First-principles data

Y4Al5Zn (Amm2) by DFT (PBEsol) => volume 21.6 Å³/atom
Hf₃Ti₂S₂Se₈ (C2/m), 2D form, number of layers: 2 by rVV10 => electron affinity 5.49 eV
ZrTiCu (I4mm), (110) surface, 8.6 Å film by hybrid DFT (HSE06) => work function 3.88 eV
(001) nickel metavanadate surface (C2/c), 8.0 Å slab by DFT (r2SCAN) => electron affinity 6.20 eV
(010) MgZn₃O₄ surface (P2₁/m), 7.5 Å slab by EV93 => ionization potential 4.17 eV
Ba2RuN2 (I4/mmm), Lu substituting for Ba, 1 in 10 by r²SCAN+D3(BJ)-ATM => substitution energy -0.54 eV
Nb2V3Al (R-3m) by DFT (PBEsol) => density of states within about 0.4 eV of the Fermi level 1.091 states/eV per atom
CaAl2O4 (P21/m), Ni substituting for Ca, 1 in 4 by TM (remark: doubtful: it includes the strain energy of another functional's geometry) => substitution energy 6.18 eV
Ti3Nb2C4 (C2/m), (001) surface, 6.5 Å film by DFT (PBEsol) => density of states within about 0.2 eV of the Fermi level 0.772 states/eV per atom
W5MoAl2 (P-4m2), Ge substituting for Al, 1 in 8 by DFT (r2SCAN) => lattice constant a 4.976 Å, lattice constant c 4.947 Å, mean distance from the doped site to its 12 nearest neighbours 2.780 Å, change in volume per atom -0.092 %
CuMo₇N₈ (Aem2), pair in the middle configuration by r²SCAN+SOC (remark: doubtful: the cells may differ in a second way, such as a distortion that only some of them made, so their differences needn't come from the stated change) => density of states within about 0.4 eV of the Fermi level 0.358 states/eV per atom
TiAl2 (Cmmm), Li substituting for Al (site 1 of 3), 1 in 24 by hybrid DFT (HSE06) => substitution energy 0.79 eV
(110) NbReS₂Te₂ surface (Imm2), 5.1 Å slab by DFT (PBEsol) => density of states within about 0.2 eV of the Fermi level 0.826 states/eV per atom
YAuGa₆ (P4/mmm), neutral yttrium antisite on the gallium site (next to 5 Ga), simulation box of 32 atoms by r²SCAN+SOC => density of states within about 0.4 eV of the Fermi level 0.295 states/eV per atom
TaMoN2 (P-3m1), (11-20) surface, 5.7 Å film by DFT (r2SCAN) => density of states within about 0.2 eV of the Fermi level 0.501 states/eV per atom
CuI₃ (P-1) by DFT (LDA) => density of states within about 0.4 eV of the Fermi level 0.634 states/eV per atom